2×1 reconstruction of the Si₀.₅Ge₀.₅ (100) surface terminated with one hydrogen per dimerized atom, reaction Si-H* + SiH2Cl2 → Si-Cl* + SiH3Cl, A = 1.22 nm² per cell
functional: r2SCAN+rVV10
remark: not checked against measurements; one random arrangement of the alloy
energy change of reaction from isolated reactants to adsorbed products: -0.23 eV
ΔE_rxn (separated reactants → separated products): 0.02 eV
energy of desorption of the volatile product: 0.25 eV

amorphous InGaZnO₄, O atom (bonded to 1 In, 1 Ga and 2 Zn; 2.87 Å from the defect) at an O vacancy (charge 0; the missing O was bonded to 1 In, 1 Ga and 2 Zn; nearest metals Ga at 1.5 Å, Zn at 1.7 Å, In at 2.3 Å, Zn at 2.6 Å and Zn at 3.3 Å)
functional: HSE06 on r2SCAN geometries
remark: such values missed their lab check; a learned potential made the glass
C_Q(¹⁷O): 1.14 MHz